Computed values

We ran r2SCAN+rVV10 on the band of the bend of OH bonded to Si (mixed with the Si-O stretch of OH bonded to Si; motion of the slab's own bonds; the 2nd highest in wavenumber of 3 such; one mode per cell) at the reacting site before the step O-H* + SiMe3Cl → O-SiMe3* + HCl on OH-terminated amorphous SiO2 (4.1 OH nm⁻²) (1.5 nm² supercell) (remark: one small patch, and a learned potential made the glass) and found that its share of the named motion in the band is 33 %. When the band of the rock of NH2 bonded to Si (mixed with the Si-N stretch of NH2 bonded to Si; the lower in wavenumber of 2 such; 3 modes per cell) at the reacting site after the step N-H* + MoO2Cl2 → N-MoO2Cl* + HCl on Si(100)-(2×1):H,NH2 (one of each per dimer, NH2 at the same end of every dimer in a row) (1.2 nm² supercell) is calculated with r2SCAN+rVV10 (remark: the product may have lower forms), the share of the named motion in the band is 57 %.